First-principles data

When zinc-blende ZnS is calculated with PBE0@PBE, the computed lowest direct bandgap is 4.160 eV. Measurements on it find a band gap of 3.6 eV (sphalerite, at Γ).